Crystal; Space group; System; Theory; Result
BaCO3; R3m; holes in the valence band; r2SCAN+SOC; "Seebeck coefficient at 600 K (doping 1e+18 per cm³) 743 μV/K; Seebeck coefficient at 600 K (doping 1e+19 per cm³) 545 μV/K; Seebeck coefficient at 600 K (doping 1e+20 per cm³) 348 μV/K; Seebeck coefficient at 600 K (doping 1e+21 per cm³) 166 μV/K"
SrMg2Ga2N4; Cm; -; r2SCAN meta-GGA; "powder d 6.67 pm/V; largest d with pump and harmonic polarised alike 13.0 pm/V; Miller ratio 0.075 pm/V"
MgSe; P63/m; -; r2SCAN+rVV10; "highest phonon frequency 359 cm-1; highest longitudinal phonon frequency at gamma 355 cm-1; mean phonon frequency 189 cm-1; Debye temperature of the mean phonon frequency 363 K; widest phonon gap 20 cm-1; zero point energy 35.2 meV/atom"
Ti5Se4; I4/m; -; r2SCAN meta-GGA; "vibrational free energy (50 K) 36 meV/atom; vibrational free energy (100 K) 34 meV/atom; vibrational free energy (200 K) 18 meV/atom; vibrational free energy (298 K) -7 meV/atom; vibrational free energy (600 K) -128 meV/atom; vibrational free energy (1000 K) -346 meV/atom"